atom of iodine bound to the silicon-terminated (101̄2) face of TaSi₂ already covered with 17.7 tantalum atoms per square nanometer, 1.53 nm² cell | rev-vdW-DF2 (remark: the surface itself rearranges; the layer has a lower arrangement that the search missed) | minimum bond length from adsorbed-species iodine to surface tantalum 2.95 Å
SiI₄(ads) on bare cubic-phase TaN(100), distorted, coverage 0.65 per nm², intact | rev-vdW-DF2 (remark: partly dissociated, with a bond stretched by over 18%; the thin slab distorts; the surface is metastable, as it has a lower form; at best metastable, as a reacted form is lower in r2SCAN+rVV10) | min. d(I–Ta), adsorbate I to surface Ta 2.90 Å